First-principles data

At the DFT-r2SCAN level, diffusion of the pair of substitutional Zn and a vacancy on Ru sites along the Σ3 (111)[11̄0] symmetric tilt grain boundary in CsCl-type RuAl (remark: not checked against measurements) shows a migration energy along [11̄0] of 2.62 eV, a migration energy along [112̄] of 2.62 eV, a lowest-direction migration energy relative to bulk of 0.30 eV and a migration barrier in the easiest direction minus the bulk's, plus the segregation energy of -0.76 eV. At the LAK on r²SCAN geometries level, an O atom (bonded to 4 Zn; 2.82 Å from the defect) at an O vacancy holding two H (charge 0; as two H on metals; the missing O was bonded to 1 Ga and 3 Zn; nearest metals Ga at 1.7 Å, Zn at 2.2 Å, Zn at 2.4 Å, Zn at 2.5 Å and Zn at 3.3 Å) in amorphous Ga-Zn oxide (Ga:Zn = 1:2) (remark: such values missed their lab check; a learned potential made the glass; includes a lasting rearrangement of the glass) shows a ¹⁷O quadrupolar coupling constant C_Q of -1.88 MHz. According to r²SCAN on HSE06 geometries, Ga on Ge's site next to Si on Ge's site in rutile GeO2 [P42/mnm] (charge +1, spin 1, about Cs symmetry, nucleus: O with 1 Si at 1.85 Å, 1 Ge at 2.07 Å and 1 Ga at 2.10 Å, 3.09 Å from the atom with the most spin) (remark: in a test radical the isotropic part was over 25% off the all-electron value) has a Fermi contact hyperfine coupling a_iso of ¹⁷O of -39.2 MHz and a uniaxial hyperfine constant b of the oxygen-17 nucleus (A∥ = a + 2b) of -48.1 MHz. At the r²SCAN ΔSCF on r²SCAN+rVV10 geometries level, an N atom (in H3N2Ni; bonded to H, N and Ni; accepting an H bond from O) of the adsorbed product of the step O-Ni(acac)* + N2H4 → O-Ni(NHNH2)* + Hacac (earlier: Ni(acac)2 binds at O-H and loses acac as Hacac) on α-cristobalite SiO₂(101) surface with 4.9 single silanol groups per nm² (coverage 0.61 per nm²) (remark: not checked against measurements; the product may have lower forms) shows a N 1s core-level shift with respect to N bound to 2 H and another N in gaseous N₂H₄ of -0.14 eV, an initial-state contribution to the N 1s core-level shift relative to N bonded to 2 H and N in gas-phase N₂H₄ of 1.89 eV and a ΔBE_final-state(N 1s) vs. N bonded to 2 H and N in N₂H₄(g) of -2.03 eV. According to rev-vdW-DF2, Al(hfac)(CH3) adsorbed on Al/Cu-terminated η2-CuAl(001) (axes b < c < a) (hfac: hexafluoroacetylacetonate) has a shortest adsorbate-to-substrate Al–Cu bond distance of 2.39 angstrom, a d_min(Al_ads-Al_surf) of 2.90 angstrom, a shortest adsorbate-to-substrate O–Al bond distance of 1.91 angstrom, a shortest adsorbate-to-substrate C–Al bond distance of 2.17 angstrom, a d_Al–C of the adsorbed species of 1.95 angstrom and a longest Al–O bond in the adsorbed species of 1.90 angstrom. At the PBEsol + Boltzmann transport level, orthorhombic CaNiIn₄ [Cmcm, no. 63] (remark: the same calculation in r2SCAN missed its lab check) shows a phonon-limited electrical resistivity along a at 373 K of 11.8 μΩ cm, a phonon-limited electrical resistivity along b at 373 K of 24.9 μΩ cm, a phonon-limited electrical resistivity along c at 373 K of 18.2 μΩ cm and a phonon-limited electrical resistivity at 373 K, averaged over directions of 16.7 μΩ cm. According to r²SCAN on HSE06 geometries, a Cd_Ge center in germanium (at the measured lattice, charge 0, spin 1, about C3v symmetry, nucleus: Ge with 4 Ge at 2.41 to 2.45 Å, 2.41 Å from the atom with the most spin, mean of 3 alike) (remark: probably depends on the cell's size; sensitive to the k-mesh; the isotropic part lacks core polarization) has a ⁷³Ge isotropic HF parameter a of 0.38 MHz and a ⁷³Ge anisotropic hf coupling A_aniso (A∥ = A_iso + 2A_aniso) of -0.27 MHz. At the HSE06 ΔSCF on r²SCAN geometries level, Vac_Se–Li_Zn in zinc monoselenide (charge +1, atom: Se with 3 Zn at 2.41 to 2.43 Å and 1 Li at 2.42 Å, 2.4 Å from the defect) (remark: such values missed their lab check, which had only other elements) shows a Se 3d binding energy shift with respect to the pristine bulk of -0.10 eV. According to r²SCAN-D4//ωB97X-D3(BJ), the gas-phase ligand exchange Ni(EtCp)2 + AlCl3 → Ni(EtCp)Cl + Al(EtCp)Cl2 (remark: not checked against measurements) has a H(products) − H(reactants) at 298 K of 57.9 kJ mol⁻¹. According to r²SCAN+rVV10 with HSE06 band edges, a Ba_In center in indium monoantimonide (with the pure elements as reservoirs) (remark: an unsure finite-size correction; not converged with the cell's size; not checked against measurements) has a defect formation energy E^f for a mid-gap Fermi level of 0.13 eV and a most stable charge state with the Fermi level at midgap of 1 e. According to DFT-r2SCAN, an Oᵢ center in trigonal tungsten hemicarbide [P3̄1m, no. 162] (most stable site, O next to 4 W and 3 C) has a smallest ħω of the three localized O modes in a rigid host lattice of 52 meV, a second-lowest of the three local vibrational mode energies of O (host atoms fixed) of 55 meV and a vibrational quantum hν of O in a rigid host (stiffest of three modes) of 97 meV. At the RPBE level, a lone Pt adatom at a step of W(110) whose edge runs along a close-packed row (remark: the same calculation in r2SCAN+rVV10 missed its lab check on barriers) shows an energy barrier for adatom hops across the upper terrace of 0.577 eV, a migration barrier along the step bottom, by hopping of 0.395 eV, an energy barrier for an adatom at the upper step edge to hop down to the lower terrace of 0.496 eV and a saddle-point energy for hopping down the step relative to the terrace-diffusion saddle point of 0.014 eV.